Within r2SCAN meta-GGA, GaAl₃N₃As in P3m1, No. 156 is found to have a volume of 13.2 Å³/atom.
Within HSE06 hybrid DFT, a (010) film of Cs2Se (about 10 Å thick, with Tl for the outermost Cs) is found to have a calculated band gap of 2.63 eV.
intermetallic Zr₂Ag₃PdSn₂ in Pn3̄m, No. 224 was studied in HISS, where its calculated band gap equals 0.00 eV.
Within r2SCAN meta-GGA, the zirconium tantalum aluminum carbide ZrTaAlC in Imm2, No. 44 is found to have a volume of 15.6 Å³/atom.
A (100) slab of Ba₂Mn₃As₂O₂ in I4/mmm, No. 139 (thickness t = 5.9 Å) was studied in r2SCAN meta-GGA (remark: not the ground state), where its work function equals 2.68 eV.
Within optB88-vdW, MgLi2SiS4 in I-42m is found to have an elastic constant C33 of 51.52 GPa, an elastic constant C44 of 23.31 GPa, a Poisson's ratio (Hill average) of 0.309, a longitudinal speed of sound in a polycrystal of 5.926 km/s, a transverse speed of sound in a polycrystal of 3.117 km/s and an elastic Debye temperature of 380.0 K.
In the lab, Si0.5Ge0.5 (alloy, amorphous) shows an optical gap of 1.43 eV (film, hydrogenated a-Si,Ge:H, about 50 at.% Ge, magnetron sputtered, Tauc plot). Within vdW-DF-cx, a (001) slab of SiGe in Pmma, No. 51 (16.6 Å film with H-terminated surfaces) is found to have a calculated band gap of 0.82 eV.
Within rMS-RPBEl, Ti2Mo2Ru in I4/mmm is found to have a density of states within about 0.2 eV of the Fermi level of 0.483 states/eV per atom.
A (100) slab of intermetallic FePd₈ in I4/mmm, No. 139 (thickness t = 8.2 Å) was studied in r2SCAN meta-GGA, where its mean distance to the nearest neighbour equals 2.671 Å, its distance between the film's outermost nuclei equals 6.734 Å and its shortest distance between two atoms equals 2.625 Å.
A neutral Li interstitial in Ba2Zr3O8 in C2/m (26-atom cell) was studied in HSE06 hybrid DFT, where its calculated widest gap near the Fermi level equals 5.023 eV and its calculated gap between filled and empty levels equals 0.000 eV.
Within r2SCAN+D3(BJ), a substitutional silicon impurity at the antimony site (site 2 of 3) in Sb₃Te₂S in P3̄m1, No. 164 (on 1 of 18 sublattice sites) is found to have a lattice constant a of 4.160 Å, a lattice constant c of 23.87 Å, a mean distance from the doped site to its 6 nearest neighbours of 2.700 Å and a change in volume per atom of -1.143 %.
Within PET-OMat-S (machine-learned potential), a (101) slab of intermetallic Nb₅AlSn₂ in I4/mcm, No. 140 (thickness t = 6.9 Å) is found to have a surface energy of 1.76 J/m2.
Within HSE06 hybrid DFT, a (101̄0) slab of intermetallic Sr₂Ni₃ in P3̄m1, No. 164 (thickness t = 3.5 Å) is found to have a density of states within about 0.2 eV of the Fermi level of 0.463 states/eV per atom, a spin polarisation near the Fermi level of 16.97 % and a largest spin moment on one atom of 0.909 μB.
intermetallic Ta₄IrCo in P4/mcc, No. 124 was studied in r2SCAN-L (remark: doubtful: it includes the strain energy of another functional's geometry), where its formation energy equals -0.30 eV/atom.
A neutral gallium interstitial in Ga₆NAs₄Sb in Cm, No. 8 (36-atom supercell) was studied in HSE06 hybrid DFT, where its density of states within about 0.4 eV of the Fermi level equals 0.119 states/eV per atom.
Within r2SCAN+D3(BJ)-ATM, a (010) slab of magnesium scandium selenide MgSc₅Se₆ in C2/m, No. 12 (thickness t = 5.7 Å) is found to have a calculated band gap of 0.00 eV.